Calculated properties

We ran LAK on r²SCAN geometries on BAs (F-43m) with S on 6.25% of the As sites (2.3×10²¹ cm⁻³) (periodic array of neutral dopants, at the undoped r2SCAN lattice, no spin-orbit coupling) (remark: not checked against measurements) and found that its Fermi level above the conduction band edge (undoped host with as many electrons in rigid bands) is 0.436 eV and its density of states at the Fermi level (undoped host with as many electrons in rigid bands) is 9.3e+21 per eV per cm³. When AlAs (F-43m) with Se on 1.56% of the As sites (3.4×10²⁰ cm⁻³) (periodic array of neutral dopants, at the undoped r2SCAN lattice, no spin-orbit coupling) is calculated with LAK on r²SCAN geometries (remark: not checked against measurements), the Fermi level above the conduction band edge (undoped host with as many electrons in rigid bands) is 0.198 eV and the density of states at the Fermi level (undoped host with as many electrons in rigid bands) is 2.8e+21 per eV per cm³. When the P6₃mc phase of ZnO with 1.39% of its zinc atoms replaced by niobium (5.9×10²⁰ cm⁻³) (dopants neutral and periodically arranged, cell fixed at undoped r2SCAN, Wyckoff site symmetry m, no SOC) is calculated with TASK on r²SCAN geometries (remark: not checked against measurements; another form is close in energy, and other methods may prefer it), the Fermi level above the conduction band edge (undoped host with as many electrons in jellium) is 1.149 eV. When R3m InGaZnO$_{4}$ with 11.1% of the Zn atoms replaced by Ge (1.4×10²¹ cm⁻³) (layered Ga/Zn ordering, periodically repeated neutral impurities of C$_{s}$ symmetry, r2SCAN lattice of the pure host crystal, spin-orbit coupling not included) is calculated with HSE06 on r²SCAN geometries (remark: not checked against measurements), the Fermi level above the conduction band edge (undoped host with as many electrons in jellium) is 2.001 eV. We ran DFT (r2SCAN) on heavily germanium-doped BAs (F-43m, 2.3×10²¹ dopant atoms/cm³ on 6.25% of the boron sites) (periodic neutral impurities, r2SCAN lattice of the undoped host, spin-orbit coupling neglected) (remark: not checked against measurements; the Fermi level is uncertain) and found that its Fermi level above the conduction band edge is 0.437 eV. When Ge-doped InGaZnO$_{4}$ (R3m, 4% of Zn sites, 4.9×10²⁰ cm⁻³) (crystalline, Ga and Zn in distinct layers, ordered neutral dopants, lattice constants fixed at pristine r2SCAN values, SOC neglected) is calculated with DFT (r2SCAN) (remark: not checked against measurements), the Fermi level above the conduction band edge (undoped host with as many electrons in jellium) is 1.140 eV. We ran TASK on r²SCAN geometries on tellurium-doped AlSb (F-43m) with a dopant concentration of 5.4×10²⁰ atoms/cm³ (3.12% of the antimony replaced) (periodically arranged neutral impurities, cell dimensions from r2SCAN+rVV10 for the undoped crystal, no spin-orbit interaction) (remark: not checked against measurements; the sampled k-points may miss some valleys) and found that its Fermi level above the conduction band edge (undoped host with as many electrons in jellium) is 0.193 eV. When ZnSe (F-43m) with I on 1.56% of the Se sites (3.4×10²⁰ cm⁻³) (periodic array of neutral dopants, at the undoped r2SCAN lattice, no spin-orbit coupling) is calculated with DFT (r2SCAN) (remark: not checked against measurements), the Fermi level above the conduction band edge is 0.871 eV. We ran LAK on r²SCAN geometries on α-Ga$_{2}$O$_{3}$:Sn (R-3c) with Sn_Ga on 6.25% of Ga sites, 2.6×10²¹ cm⁻³ (periodic neutral impurities, r2SCAN lattice of the undoped host, spin-orbit coupling neglected) (remark: not checked against measurements) and found that its Fermi level above the conduction band edge (undoped host with as many electrons in rigid bands) is 1.784 eV and its density of states at the Fermi level (undoped host with as many electrons in rigid bands) is 3e+21 per eV per cm³. When heavily bromine-doped ZnSe (F-43m, 1.4×10²¹ dopant atoms/cm³ on 6.25% of the selenium sites) (periodic neutral impurities, r2SCAN lattice of the undoped host, spin-orbit coupling neglected) is calculated with TASK on r²SCAN geometries (remark: not checked against measurements; the sampled k-points may miss some valleys), the Fermi level above the conduction band edge (undoped host with as many electrons in jellium) is 1.226 eV. When cubic SrTiO$_{3}$ (Pm-3m) doped with Y on 6.25% of the Sr sites (1.0×10²¹ cm⁻³) (periodic neutral impurities, r2SCAN lattice of the undoped host, spin-orbit coupling neglected) is calculated with HSE06 on r²SCAN geometries (remark: not checked against measurements; forms that distort the whole host were lower), the Fermi level above the conduction band edge (undoped host with as many electrons in rigid bands) is 0.167 eV and the density of states at the Fermi level (undoped host with as many electrons in rigid bands) is 1.1e+22 per eV per cm³. We ran TASK on r²SCAN geometries on Zn$_{2}$SnO$_{4}$ (P$_{4122}$), with 12.5% of Zn replaced by Mo (3.1 × 10^21 cm^-3) (neutral dopant in a periodic supercell, site coordinated by 6 O, undoped r2SCAN lattice parameters, without SOC) (remark: not checked against measurements) and found that its Fermi level above the conduction band edge (undoped host with as many electrons in jellium) is 1.843 eV. When the P6₃mc phase of ZnO with 1.39% of its zinc atoms replaced by boron (5.9×10²⁰ cm⁻³) (periodic neutral impurities, r2SCAN lattice of the undoped host, spin-orbit coupling neglected) is calculated with DFT (r2SCAN) (remark: not checked against measurements), the Fermi level above the conduction band edge is 0.861 eV. We ran LAK on r²SCAN geometries on iodine-doped CdTe (F-43m) with a dopant concentration of 4.5×10²⁰ atoms/cm³ (3.12% of the tellurium replaced) (periodically arranged neutral impurities, cell dimensions from r2SCAN+rVV10 for the undoped crystal, no spin-orbit interaction) (remark: not checked against measurements; the sampled k-points may miss some valleys) and found that its Fermi level above the conduction band edge is 0.953 eV. When anatase TiO2 (I41/amd) with F on 1.56% of the O sites (9.1×10²⁰ cm⁻³) (periodic array of neutral dopants, at the undoped r2SCAN lattice, no spin-orbit coupling) is calculated with DFT (r2SCAN) (remark: not checked against measurements), the Fermi level above the conduction band edge (undoped host with as many electrons in rigid bands) is 0.317 eV and the density of states at the Fermi level (undoped host with as many electrons in rigid bands) is 5.3e+21 per eV per cm³. We ran LAK on r²SCAN geometries on Zn$_{2}$SnO$_{4}$ (P$_{4122}$), with 6.25% of Zn replaced by Ce (1.5 × 10^21 cm^-3) (neutral dopants periodically arranged on sites of symmetry 2 with 4-fold oxygen coordination, undoped lattice constants from r2SCAN, SOC omitted) (remark: not checked against measurements) and found that its Fermi level above the conduction band edge (undoped host with as many electrons in rigid bands) is 1.361 eV and its density of states at the Fermi level (undoped host with as many electrons in rigid bands) is 2.2e+21 per eV per cm³.